First-principles data

Calculations on cubic PtCo$_3$Si$_8$ in Pm-3m with AM05 (remark: doubtful) yield a ΔE$_{mix}$ vs. Fm-3m CoSi$_2$ and Fm-3m PtSi$_2$ of 4.741 meV/atom.